Computed values

Crystal  Space group  Case  Method  Remark  Effective mass of electrons [m₀]
ordered Sn₃PbS₀.₅Se₂.₅Te  Pm, No. 6  -  DFT-PBEsol  -  0.17
ordered In₀.₂Ga₀.₄Al₀.₄As  I4̄m2, No. 119  +3% biaxial strain in the (001) plane, other dimensions held  DFT-PBEsol  doubtful: the gap is so narrow that the bands may be inverted  0.02
InGa₄AlSb₆  Cm, No. 8  -  DFT-r2SCAN  doubtful: the gap is so narrow that the bands may be inverted  0.03
La₂LuAlO₆  C2/m, No. 12  -1.6% uniaxial strain along [001]  DFT-r2SCAN  -  0.99
Ca2MgZn3O6  R3  -  DFT-PBE  -  0.26
Ge₂SiN₄  Pm, No. 6  -  DFT-PBEsol  -  0.33
ordered Ge₀.₂₅Si₀.₇₅O₂  P3, No. 143  -  DFT-r2SCAN  -  0.61
Sr₂BiTaO₆  Pmm2, No. 25  -  DFT-PBEsol  doubtful  2.19